Relaxed structures from a DFT study of interstitial H at the perfect screw dislocation in InP (F-43m)

They can include metastable forms and reference structures, such as a clean host or a free molecule. Learned potentials proposed many of the starting structures, and made any amorphous part.

The defect in the dipole's cell (HIn288P288, charge -1), relaxed in r2SCAN:
577
Lattice="22.1075 -20.4519 2.0873 21.4886 20.4519 -2.0897 0 0 16.707" pbc="T T T"
In 31.324 10.639 -1.015
P 14.402 9.723 -0.814
P 28.899 9.84 -0.793
In 14.394 7.17 -0.716
P 19.253 6.372 -0.552
P 26.496 6.428 -0.607
P 21.652 9.803 -0.573
In 16.809 10.592 -0.643
In 24.06 10.677 -0.614
P 16.812 13.145 -0.608
In 26.462 14.114 -0.636
In 21.659 7.247 -0.53
P 24.055 13.236 -0.538
In 19.211 14.025 -0.508
P 19.194 16.577 -0.341
In 21.587 17.466 -0.317
In 42.366 0.417 0.033
In 31.204 0.569 -0.023
P 21.497 20.012 -0.014
In 35.138 0.318 0.13
In 6.022 0.502 0.11
P 26.762 -3.792 0.388
In 14.697 -3.079 0.408
P 5.919 3.041 0.417
In 29.184 -2.925 0.468
In 37.433 3.765 0.481
P 12.346 -4.049 0.738
P 35.044 2.873 0.715
In 8.327 3.854 0.676
P 31.645 -7.193 0.835
In 12.285 -6.568 0.823
P 8.332 6.42 0.776
In 32.562 7.22 0.928
P 10.755 9.781 1.001
P 32.552 9.787 1.039
In 10.75 7.218 1.12
P 9.838 -7.252 1.19
In 34.049 -6.346 1.217
In 13.181 10.586 1.237
P 34.014 -3.767 1.282
In 30.101 3.973 1.348
P 30.115 6.506 1.266
In 27.691 10.709 1.32
P 13.23 2.887 1.371
P 15.621 6.329 1.404
P 27.696 13.271 1.415
P 11.148 -0.615 1.519
In 18.028 7.198 1.521
In 25.28 7.282 1.482
P 18.026 9.754 1.459
P 25.28 9.841 1.463
In 20.432 10.63 1.518
In 15.596 13.987 1.474
P 4.946 -3.78 1.647
In 7.343 -2.875 1.567
P 27.723 3.037 1.635
In 15.629 3.773 1.571
P 22.873 6.406 1.565
P 20.426 13.185 1.576
In 22.828 14.064 1.57
In 36.445 -3.049 1.658
P 20.49 2.964 1.724
In 22.889 3.85 1.712
P 22.799 16.617 1.75
H 31.546 0.259 1.887
P 25.33 -0.414 2.049
In 13.457 0.38 1.997
In 20.58 0.418 2.037
In 27.695 0.483 1.959
P 18.19 -0.472 2.097
In 38.775 0.391 2.149
In 2.383 0.459 2.089
P 36.388 -0.515 2.164
P 7.238 -0.354 2.174
P 20.81 -17.484 2.415
In 23.207 -16.597 2.418
P 23.106 -3.834 2.377
In 18.281 -3.02 2.374
In 25.51 -2.952 2.424
P 15.882 -3.898 2.522
P 38.676 2.933 2.532
In 4.719 3.88 2.523
P 23.186 -14.041 2.567
In 18.339 -13.253 2.615
In 25.593 -13.17 2.642
In 20.742 -9.821 2.612
P 20.733 -7.264 2.554
In 23.141 -6.388 2.556
P 15.932 -14.12 2.73
P 18.334 -10.693 2.673
P 25.597 -10.609 2.665
P 28.013 -7.168 2.707
In 15.894 -6.453 2.665
P 30.464 -3.732 2.687
In 11.037 -3.02 2.698
In 28.006 -9.728 2.803
P 9.552 3.123 2.835
In 13.487 -9.862 2.892
P 13.49 -7.305 2.926
In 30.439 -6.313 2.881
In 33.823 3.801 2.863
P 33.782 6.365 2.981
In 9.485 0.589 3.088
In 31.334 10.672 3.162
P 35.299 -7.314 3.281
In 8.629 -6.33 3.322
P 11.986 6.342 3.259
P 31.354 3.211 3.43
In 11.988 3.773 3.384
In 28.89 7.327 3.378
P 14.396 9.739 3.363
P 28.902 9.879 3.392
P 8.665 -3.755 3.519
In 32.863 -3.017 3.462
In 14.401 7.182 3.462
In 16.807 10.593 3.536
In 26.46 14.102 3.536
P 19.243 6.353 3.628
P 26.489 6.449 3.571
In 21.65 7.235 3.648
P 21.649 9.793 3.605
In 24.056 10.669 3.564
P 16.808 13.147 3.572
P 24.053 13.226 3.638
P 37.703 -3.915 3.714
In 31.147 0.72 3.653
P 16.851 2.915 3.71
In 26.493 3.894 3.706
In 19.21 14.025 3.672
In 3.707 -2.946 3.783
P 24.098 3.009 3.818
In 19.259 3.797 3.787
P 19.189 16.578 3.844
In 40.094 -3.025 3.851
In 21.582 17.469 3.867
P 21.78 -0.448 4.138
P 28.917 -0.379 4.09
In 16.89 0.379 4.125
In 24.148 0.462 4.11
P 14.452 -0.49 4.243
P 40.044 -0.478 4.172
P 3.537 -0.413 4.168
In 42.42 0.418 4.196
In 5.908 0.458 4.25
P 21.486 20.013 4.192
In 35.297 0.401 4.316
In 21.889 -2.993 4.443
P 24.427 -17.447 4.488
In 19.589 -16.643 4.533
P 19.492 -3.877 4.472
In 19.521 -6.43 4.639
P 26.735 -3.783 4.568
In 14.634 -3.035 4.584
P 5.943 3.019 4.596
P 19.562 -14.085 4.689
P 26.805 -14.017 4.736
In 21.968 -13.209 4.663
P 21.961 -10.65 4.704
In 24.371 -9.778 4.74
P 17.117 -7.303 4.738
P 24.362 -7.219 4.666
In 29.147 -2.913 4.667
In 37.447 3.78 4.671
In 17.123 -9.859 4.775
In 26.773 -6.343 4.763
P 32.983 -0.627 4.769
In 14.718 -13.277 4.852
In 29.213 -13.165 4.918
P 14.717 -10.722 4.939
P 29.214 -10.611 4.908
P 12.194 -3.777 4.888
P 35.041 2.909 4.885
In 8.326 3.963 4.897
P 31.645 -7.247 5.014
In 12.233 -6.371 4.992
P 8.317 6.495 4.967
In 31.638 -9.805 5.137
In 32.547 7.23 5.114
P 10.757 9.781 5.182
P 32.547 9.794 5.213
In 10.757 7.223 5.295
P 9.834 -7.211 5.371
In 34.096 -6.561 5.376
P 34.158 -4.039 5.431
P 30.106 6.495 5.445
In 13.186 10.567 5.441
In 27.678 10.714 5.505
P 13.212 2.825 5.584
In 30.078 3.953 5.555
P 15.61 6.308 5.584
P 18.023 9.747 5.636
P 25.273 9.838 5.644
P 27.677 13.267 5.601
In 7.367 -2.92 5.72
P 22.867 6.406 5.745
In 18.02 7.188 5.699
In 25.272 7.281 5.668
In 20.43 10.627 5.695
In 15.594 13.98 5.661
In 22.834 14.067 5.746
P 4.955 -3.796 5.819
In 36.511 -3.082 5.819
P 27.694 3.049 5.802
In 15.614 3.745 5.762
P 20.43 13.184 5.753
P 20.489 2.963 5.901
In 22.888 3.852 5.896
P 22.813 16.622 5.924
In 9.46 0.553 6.04
In 27.703 0.503 6.13
P 18.184 -0.484 6.197
P 25.33 -0.404 6.221
In 20.564 0.415 6.184
P 36.562 -0.551 6.27
P 7.122 -0.413 6.303
In 38.897 0.387 6.309
In 2.383 0.456 6.31
In 13.352 0.343 6.431
In 18.266 -3.028 6.536
P 20.816 -17.488 6.594
In 23.21 -16.604 6.593
P 23.099 -3.834 6.562
In 25.498 -2.941 6.614
P 23.187 -14.049 6.743
P 20.73 -7.263 6.738
In 23.138 -6.388 6.739
P 15.87 -3.911 6.655
P 38.687 2.919 6.707
In 4.715 3.876 6.677
In 18.341 -13.249 6.796
In 25.593 -13.176 6.821
P 25.585 -10.621 6.841
In 20.742 -9.821 6.795
In 15.891 -6.465 6.826
P 30.408 -3.818 6.829
P 15.932 -14.112 6.92
P 18.333 -10.69 6.858
P 27.989 -7.21 6.878
In 13.483 -9.862 7.032
In 27.999 -9.766 6.976
P 13.478 -7.304 7.023
P 32.939 -0.633 7.01
P 9.542 2.988 6.967
In 30.411 -6.376 7.052
In 11.043 -3.128 7.131
In 33.735 3.775 7.057
P 33.765 6.347 7.153
In 31.322 10.65 7.347
In 32.847 -3.165 7.401
P 11.97 6.339 7.436
P 35.301 -7.341 7.511
In 8.608 -6.349 7.516
In 11.94 3.775 7.538
P 11.148 -0.612 7.611
P 31.311 3.034 7.552
In 14.394 7.164 7.643
In 28.88 7.326 7.553
P 14.4 9.717 7.552
P 28.891 9.872 7.569
P 8.615 -3.791 7.735
In 16.807 10.587 7.715
In 24.06 10.679 7.747
In 26.463 14.113 7.724
P 19.253 6.371 7.808
P 26.484 6.439 7.751
In 21.659 7.246 7.831
P 21.652 9.803 7.787
P 16.809 13.141 7.754
P 24.055 13.236 7.821
In 19.21 14.021 7.848
P 37.697 -3.923 7.916
P 16.884 2.929 7.894
In 26.5 3.881 7.906
In 40.083 -3.03 8.039
In 3.723 -2.936 7.955
P 24.096 3.004 8.001
In 19.28 3.819 7.967
P 19.193 16.572 8.021
In 21.585 17.461 8.04
P 28.845 -0.449 8.213
In 35.138 0.309 8.242
P 21.741 -0.441 8.318
In 17.097 0.402 8.301
In 24.127 0.454 8.283
P 14.766 -0.535 8.396
P 40.003 -0.49 8.403
P 3.629 -0.398 8.354
In 42.377 0.412 8.399
In 31.161 0.592 8.409
P 21.495 20.005 8.353
In 6.026 0.5 8.468
P 19.472 -3.871 8.648
In 21.874 -2.987 8.623
P 24.422 -17.448 8.671
In 19.592 -16.642 8.713
P 26.722 -3.814 8.735
In 21.967 -13.215 8.839
P 24.354 -7.233 8.843
In 19.507 -6.426 8.818
In 14.699 -3.076 8.764
In 29.136 -2.952 8.833
P 5.92 3.038 8.774
In 37.395 3.731 8.831
P 19.563 -14.088 8.865
P 26.805 -14.02 8.916
P 21.958 -10.658 8.881
In 24.366 -9.788 8.92
P 17.098 -7.295 8.919
In 26.764 -6.365 8.938
In 14.695 -13.265 9.034
In 17.106 -9.856 8.956
P 34.991 2.818 9.018
In 8.327 3.852 9.032
In 29.208 -13.15 9.13
P 14.689 -10.698 9.116
P 29.212 -10.6 9.098
P 12.348 -4.046 9.094
P 8.332 6.418 9.133
P 31.634 -7.244 9.192
In 12.288 -6.564 9.179
In 31.642 -9.801 9.32
In 32.555 7.224 9.295
P 10.753 9.778 9.364
P 32.552 9.79 9.395
P 9.839 -7.243 9.546
In 34.054 -6.451 9.544
P 34.065 -3.898 9.547
In 10.749 7.217 9.479
P 30.112 6.499 9.605
In 13.176 10.594 9.602
P 13.23 2.889 9.728
In 30.129 3.961 9.672
In 27.691 10.711 9.693
P 15.618 6.334 9.768
In 25.281 7.284 9.848
P 18.022 9.757 9.819
P 25.28 9.843 9.823
P 27.697 13.273 9.778
In 15.578 14.007 9.823
In 7.344 -2.875 9.925
P 11.149 -0.613 9.874
In 15.628 3.777 9.93
P 22.875 6.405 9.926
In 18.027 7.201 9.879
In 20.429 10.632 9.876
P 20.421 13.187 9.936
In 22.824 14.064 9.928
P 4.947 -3.781 10.006
In 36.453 -3.039 9.983
P 27.741 3.011 9.963
P 20.494 2.963 10.085
In 22.894 3.849 10.08
P 22.795 16.616 10.109
In 27.698 0.44 10.301
P 36.25 -0.517 10.407
P 25.317 -0.422 10.392
In 13.458 0.382 10.353
In 20.582 0.418 10.411
In 2.38 0.456 10.449
P 18.192 -0.472 10.46
P 7.241 -0.354 10.532
In 38.669 0.359 10.469
P 23.1 -3.841 10.732
In 18.282 -3.021 10.735
P 20.806 -17.491 10.778
In 23.204 -16.603 10.777
In 25.506 -2.956 10.789
P 23.179 -14.049 10.924
P 20.727 -7.272 10.909
In 23.134 -6.394 10.914
P 15.883 -3.898 10.879
P 38.635 2.905 10.883
In 4.718 3.88 10.88
In 18.324 -13.272 10.971
In 25.586 -13.18 10.998
P 18.326 -10.708 11.027
P 25.585 -10.622 11.02
In 20.734 -9.831 10.969
In 15.895 -6.454 11.022
P 30.443 -3.793 10.976
P 15.914 -14.149 11.081
P 27.994 -7.195 11.056
In 11.039 -3.018 11.053
In 27.993 -9.746 11.157
In 30.416 -6.339 11.228
In 31.342 0.558 11.231
P 9.554 3.126 11.191
In 33.778 3.754 11.226
In 13.488 -9.863 11.251
P 13.49 -7.307 11.282
P 33.784 6.331 11.324
In 9.487 0.591 11.444
In 31.334 10.663 11.523
In 32.867 -2.972 11.584
P 11.986 6.349 11.618
P 35.284 -7.309 11.655
In 8.63 -6.329 11.681
P 31.348 3.083 11.708
In 11.989 3.779 11.741
In 28.911 7.289 11.743
P 14.387 9.759 11.732
In 14.396 7.2 11.823
P 28.91 9.851 11.752
P 8.667 -3.755 11.876
P 26.501 6.433 11.924
In 16.8 10.61 11.89
In 24.055 10.669 11.923
P 16.792 13.165 11.926
In 26.459 14.102 11.895
In 26.53 3.873 12.041
P 19.244 6.354 11.983
In 21.651 7.237 12.005
P 21.648 9.794 11.961
P 24.052 13.226 11.994
In 19.196 14.037 12.026
P 37.674 -3.896 12.069
In 3.703 -2.948 12.14
P 16.852 2.915 12.066
In 19.261 3.798 12.145
In 40.067 -3.021 12.201
P 24.124 3.001 12.175
P 19.167 16.591 12.198
In 21.565 17.473 12.22
P 29.07 -0.33 12.339
P 39.98 -0.475 12.499
P 3.538 -0.414 12.526
P 21.808 -0.446 12.503
In 16.89 0.379 12.484
In 42.367 0.414 12.538
In 24.188 0.452 12.478
P 21.465 20.019 12.529
P 14.451 -0.491 12.6
In 5.908 0.459 12.606
P 32.777 -0.772 12.724
In 35.066 0.252 12.665
P 24.426 -17.45 12.845
P 19.499 -3.879 12.829
In 21.898 -2.993 12.803
In 19.552 -16.662 12.886
P 26.782 -3.771 12.907
In 14.634 -3.036 12.94
P 19.548 -14.1 13.043
In 21.954 -13.216 13.018
P 24.369 -7.216 13.019
In 19.521 -6.433 12.995
In 29.205 -2.842 12.955
P 5.946 3.022 12.951
In 37.389 3.733 13.029
P 26.806 -14.017 13.091
P 21.957 -10.656 13.059
In 17.119 -9.866 13.131
In 24.368 -9.776 13.095
P 17.118 -7.309 13.094
In 26.782 -6.328 13.111
In 14.71 -13.295 13.209
P 12.194 -3.78 13.243
P 34.999 2.825 13.228
In 29.214 -13.159 13.274
P 14.715 -10.736 13.293
P 29.216 -10.605 13.262
In 12.232 -6.375 13.348
In 8.327 3.971 13.252
P 8.32 6.503 13.322
P 31.648 -7.225 13.365
In 31.636 -9.779 13.493
In 32.556 7.195 13.465
P 10.755 9.804 13.538
P 32.549 9.767 13.565
P 9.835 -7.219 13.728
In 34.087 -6.466 13.74
P 34.1 -3.957 13.734
In 10.757 7.243 13.651
P 30.134 6.402 13.791
In 13.174 10.619 13.803
P 13.211 2.826 13.937
In 30.145 3.825 13.871
P 15.611 6.311 13.935
In 27.684 10.7 13.857
In 18.019 7.194 14.05
In 25.282 7.269 14.017
P 18.021 9.753 13.984
P 25.277 9.829 13.996
In 20.428 10.633 14.046
P 27.679 13.256 13.954
In 15.582 14.005 14.018
In 7.366 -2.92 14.074
P 27.727 3.034 14.149
In 15.612 3.748 14.114
P 22.874 6.402 14.097
P 20.426 13.19 14.101
In 22.83 14.071 14.098
P 4.954 -3.797 14.175
In 36.452 -3.042 14.174
In 22.901 3.848 14.241
P 20.499 2.962 14.253
P 22.808 16.627 14.271
In 27.837 0.488 14.402
In 9.46 0.555 14.395
In 20.577 0.414 14.539
P 18.194 -0.485 14.551
P 25.431 -0.398 14.574
In 38.804 0.362 14.643
P 36.461 -0.521 14.657
P 7.123 -0.413 14.657
In 2.366 0.459 14.656
In 13.348 0.343 14.784
P 20.798 -17.491 14.943
In 23.196 -16.606 14.944
P 23.128 -3.827 14.916
In 18.269 -3.029 14.89
P 15.872 -3.914 15.009
In 25.539 -2.94 14.951
In 4.714 3.882 15.027
P 23.186 -14.048 15.095
In 20.739 -9.823 15.149
P 20.737 -7.263 15.093
In 23.147 -6.384 15.091
P 38.673 2.91 15.057
In 18.323 -13.265 15.151
In 25.592 -13.168 15.173
P 18.331 -10.701 15.212
P 25.594 -10.61 15.193
P 28.013 -7.181 15.227
In 15.89 -6.469 15.179
P 30.456 -3.739 15.163
P 15.918 -14.145 15.274
In 28.007 -9.741 15.326
P 9.543 2.99 15.319
In 13.481 -9.873 15.385
P 13.478 -7.313 15.376
In 30.432 -6.299 15.391
In 33.777 3.72 15.414
In 11.041 -3.13 15.484
P 33.771 6.312 15.509
P 33.128 -0.448 15.6
In 32.884 -2.948 15.736
P 11.972 6.343 15.785
P 35.278 -7.282 15.884
In 8.607 -6.354 15.869
In 11.94 3.779 15.89
In 28.904 7.284 15.882
P 11.146 -0.614 15.964
P 31.333 3.04 15.994
P 8.614 -3.795 16.088
P 16.885 2.927 16.242
In 26.513 3.87 16.239
P 37.668 -3.899 16.271
In 3.719 -2.932 16.305
P 24.108 3 16.349
In 19.28 3.82 16.312
In 40.059 -3.018 16.398
P 28.893 -0.41 16.624
In 17.095 0.4 16.648
In 24.174 0.45 16.615
P 14.764 -0.538 16.746
P 39.987 -0.473 16.734
P 3.623 -0.393 16.698
P 21.775 -0.437 16.665
P 24.419 -17.444 17.018
P 19.482 -3.867 16.999
In 21.886 -2.984 16.968
In 19.573 -16.646 17.061
P 19.562 -14.088 17.217
In 21.967 -13.211 17.19
P 21.966 -10.653 17.234
P 24.371 -7.221 17.197
In 19.51 -6.424 17.169
P 26.81 -14.012 17.267
In 17.105 -9.857 17.307
In 24.374 -9.778 17.271
P 17.101 -7.295 17.271
In 26.784 -6.347 17.285
In 14.691 -13.275 17.385
P 29.221 -10.579 17.449
In 29.212 -13.134 17.482
P 14.689 -10.704 17.468
In 31.647 -9.761 17.672
